DFT results

| crystal | system | method | remark | result |
|---|---|---|---|---|
| amorphous SiO2 surface bearing 4.1 OH groups per nm² | tricarbonyl(trimethylenemethane)ruthenium adsorbed, 1.45 nm² cell, gas at 10 Pa | transition-state theory on ωB97M-V//r2SCAN+rVV10 | not checked against measurements; one patch of a glass that a learned potential made; the reference surface relaxed to a lower form; the slab has a lower form | lg θ_eq for molecular adsorption at 250 °C, with no reactions considered -6.0 |
| amorphous Si3N4 with 4.3 NH2 and 4.3 NH per nm² | MoO2Cl2 adsorbed on a full inhibitor layer of benzotriazole (bound by benzotriazole + NH2* → C6H4N3* + NH3; 3.4 per nm²), 1.16 nm² cell, gas at 10 Pa | transition-state theory on ωB97M-V//r2SCAN+rVV10 | not checked against measurements; one patch of a glass that a learned potential made; the slab has a lower form; with estimated vibrations | lg θ_eq for molecular adsorption at 400 °C, with no reactions considered -6.9 |
| bare W(110) | isopropoxodimethylaluminium adsorbed on a full inhibitor layer of butanethiol (bound by BuSH → C4H9* + S* + ½ H2; 2.7 per nm²), 1.48 nm² cell, gas at 10 Pa | transition-state theory on r2SCAN+rVV10 | not checked against measurements; with estimated vibrations | lg θ_eq for molecular adsorption at 250 °C, with no reactions considered -8.3 |
| amorphous Al2O3 with 7.2 OH per nm² | H2O adsorbed on a full inhibitor layer of aniline (bound by aniline + OH* → C6H6N* + H2O; 4.5 per nm²), 1.11 nm² cell, gas at 10 Pa | transition-state theory on r2SCAN+rVV10 | this method missed its lab check on layers' densities and losses; one patch of a glass that a learned potential made; the slab has a lower form | lg θ_eq for molecular adsorption at 250 °C, with no reactions considered -3.5 |